[r²SCAN] AgInS2 (I41/amd): formation energy from the elements = -0.5 eV/atom
[r2SCAN+rVV10] Tl9BiTe6(112) surface (#87): surface energy σ = 0.4 J m⁻²